Simulation summary

Tb₂MgTiO₆ (terbium magnesium titanium oxide) (space group P2₁/c, No. 14) was studied in an optimally tuned hybrid (PBE-based) (remark: 4f levels left out), where its min. direct gap minus Eg (optimally tuned hybrid DFT) equals 0.15 eV, its SR exact-exchange weight from optimal tuning equals 25.7 % and its spread of the Wannier function used for tuning equals 1.28 Å².
Ta2SbO6F (space group Imma) was studied in HSE06 with spin-orbit coupling where it matters, at 300 K, where its electron density-of-states effective mass (HSE06) equals 0.61 m0.